First-principles data

PBE run on ordered PbS0.25Se0.25Te0.5 in No. 25 finished: reciprocal of the direction-averaged inverse hole effective mass = 0.127 m_e
PBE run on zinc metasilicate (ZnSiO3) in No. 8 (remark: doubtful) finished: reciprocal of the direction-averaged inverse hole effective mass = 1.416 m_e
r²SCAN run on rock-salt magnesium sulfide in No. 225, [001]–[110] shear strain: +1.8% finished: reciprocal of the direction-averaged inverse hole effective mass = 0.549 m_e, strain energy = 1.071 meV per atom, shear component of the stress tensor = 1.086 GPa
r²SCAN run on Ga2AlN3 in No. 71, +1% [001] uniaxial strain, lateral dimensions fixed finished: reciprocal of the direction-averaged inverse hole effective mass = 0.596 m_e, strain energy = 1.500 meV per atom, uniaxial stress (tension positive) = 5.371 GPa
PBEsol run on Pb3Ti2SnO9 in No. 6 (remark: doubtful) finished: reciprocal of the direction-averaged inverse hole effective mass = 0.572 m_e
PBEsol run on ordered YScAl0.5In0.5N3 in No. 10, -1.5% isotropic strain within the (001) plane (remark: doubtful) finished: reciprocal of the direction-averaged inverse hole effective mass = 0.459 m_e
r²SCAN+rVV10 run on ordered InTe0.5Se0.5 in No. 160 finished: reciprocal of the direction-averaged inverse hole effective mass = 0.155 m_e
PBEsol run on GaSc5N6 in No. 187, uniaxial strain ∥ [0001]: +1.5% finished: reciprocal of the direction-averaged inverse hole effective mass = 0.295 m_e, strain energy = 2.385 meV per atom, uniaxial stress (tension positive) = 3.961 GPa
GFN1-xTB (tight binding) run on Si2GeN4 in No. 11, -1.2% isotropic strain within the (100) plane finished: reciprocal of the direction-averaged inverse hole effective mass = 2.025 m_e, strain energy = 3.404 meV per atom, mean in-plane normal stress in the tension-positive convention = -3.879 GPa
PBEsol run on ordered Sn0.5Si0.5O2 in No. 82, with the lattice vectors of GeSiO4 (remark: doubtful) finished: reciprocal of the direction-averaged inverse hole effective mass = 3.175 m_e
PBEsol run on AlInO3 in No. 161, -1.6% isotropic strain within the (0001) plane finished: reciprocal of the direction-averaged inverse hole effective mass = 2.113 m_e, strain energy = 8.123 meV per atom, mean in-plane normal stress in the tension-positive convention = -7.795 GPa
WC run on ScInN2 in P4/mmm, +1.5% uniaxial strain along [001] finished: reciprocal of the direction-averaged inverse hole effective mass = 0.510 m_e